Computed values

Compound, Space group, Case, Method, Remark, Result
tetragonal CoGaGe, P4/nmm, under biaxial strain of -2.4% in the (001) plane, DFT (PBEsol), -, density of states within about 0.2 eV of the Fermi level 0.467 states/eV per atom; spin polarisation near the Fermi level 21.63 %; largest spin moment on one atom 0.384 μB; magnetocrystalline anisotropy (positive for an easy axis) 0.013 meV/atom; magnetocrystalline anisotropy per volume (positive for an easy axis) 0.151 MJ/m³; orbital moment of the most magnetic element 0.021 μB
V3NP, I4/mcm, -, DFT (PBEsol), -, density of states within about 0.2 eV of the Fermi level 0.865 states/eV per atom
tetragonal FeHf₃Ir₂, P4/mmm, "+2.4% biaxial strain in (001), no Poisson relaxation", SOGGA, doubtful, density of states within about 0.2 eV of the Fermi level 0.666 states/eV per atom
TaSi, Cmmm, -, DFT-LDA, -, density of states within about 0.2 eV of the Fermi level 0.419 states/eV per atom; mean Fermi velocity 8.231 10⁵ m/s
Y2AuPd3, P4mm, -, DFT-LDA, doubtful, density of states within about 0.2 eV of the Fermi level 0.424 states/eV per atom
K2In, P6/mmm, -, r2SCAN meta-GGA, -, density of states within about 0.2 eV of the Fermi level 0.632 states/eV per atom; mean Fermi velocity 3.667 10⁵ m/s; shear modulus (Hill average) 5.09 GPa; Young's modulus (Hill average) 13.16 GPa; elastic constant C11 23.06 GPa; elastic constant C12 10.82 GPa
Ir2NiCu2Al5, Cm, on the lattice of Co2NiCu2Al5, HSE06 hybrid DFT, -, density of states within about 0.2 eV of the Fermi level 0.285 states/eV per atom
tetragonal Al₄CdIn₂La, P4/mmm, uniaxial [110] strain of -1.5%, HSE06 hybrid DFT, -, density of states within about 0.2 eV of the Fermi level 0.283 states/eV per atom
tetragonal As₄W₅, I4/m, -, DFT (PBEsol), -, density of states within about 0.2 eV of the Fermi level 0.397 states/eV per atom
rhombohedral GaY₄Zn₃, R3̄m, "ε = +3.6% along [11̄00], all other strain components zero", r2SCAN meta-GGA, -, "density of states within about 0.2 eV of the Fermi level 0.760 states/eV per atom; energy relative to the unstrained cell 10.38 meV/atom; uniaxial stress, positive in tension 4.113 GPa"
rhombohedral Ga₂In₂SeTe₃, R3m, under biaxial strain of -1.2% in the (0001) plane, r2SCAN meta-GGA, doubtful, density of states within about 0.2 eV of the Fermi level 0.331 states/eV per atom; energy relative to the unstrained cell 2.100 meV/atom
TaWAs2, Imm2, -, r2SCAN+SOC, -, density of states within about 0.2 eV of the Fermi level 0.420 states/eV per atom
HfV2SSe5, P3m1, on the lattice of HfZr2SSe5, r2SCAN+D3(BJ), -, density of states within about 0.2 eV of the Fermi level 0.507 states/eV per atom; spin polarisation near the Fermi level 76.12 %; largest spin moment on one atom 1.583 μB
tetragonal CoNbPt₂, P4/mmm, -, DFT-LDA, -, density of states within about 0.2 eV of the Fermi level 0.424 states/eV per atom; mean Fermi velocity 2.772 10⁵ m/s
rhombohedral Cu₃Pt₂, R3̄m, -, mBEEF, -, density of states within about 0.2 eV of the Fermi level 0.433 states/eV per atom
tetragonal FSSm, P4/nmm, -, r2SCAN+SOC, -, "density of states within about 0.2 eV of the Fermi level 0.875 states/eV per atom; largest spin moment on one atom 4.955 μB; largest orbital moment on one atom, in size 0.476 μB"
monoclinic Au₃La₂Pd₂, C2/m, under biaxial strain of +1.5% in the (010) plane, vdW-DF-cx, -, density of states within about 0.2 eV of the Fermi level 0.443 states/eV per atom
rhombohedral C₂Ge₃Pb₂Si₃, R3m, -, DFT (PBEsol), -, density of states within about 0.2 eV of the Fermi level 0.223 states/eV per atom
tetragonal Ge₂Ni₂PdW, P4mm, under +2.25% shear between [110] and [001], DFT (PBEsol), -, density of states within about 0.2 eV of the Fermi level 0.771 states/eV per atom; energy relative to the unstrained cell 1.088 meV/atom; shear stress 1.158 GPa
CuInSn2O6, R3, -, vdW-DF-cx, "doubtful: the average over energy may be far from the value at the Fermi level itself, and can even change the other way", density of states within about 0.2 eV of the Fermi level 0.729 states/eV per atom
trigonal Li₂PtY₃, P3̄m1, at the lattice parameters of Y₃PtZn₂, WC, -, density of states within about 0.2 eV of the Fermi level 0.637 states/eV per atom
tetragonal AlGeMn₂Rh₂Ti₂, P4̄m2, -, HSE06 hybrid DFT, -, density of states within about 0.2 eV of the Fermi level 0.269 states/eV per atom; spin polarisation near the Fermi level -97.56 %; largest spin moment on one atom 0.965 μB
orthorhombic AsSc₅Te₄, Immm, -, DFT-LDA, -, density of states within about 0.2 eV of the Fermi level 0.749 states/eV per atom
orthorhombic Ge₆MoV₂, C222, -, HSE06 hybrid DFT, -, density of states within about 0.2 eV of the Fermi level 0.264 states/eV per atom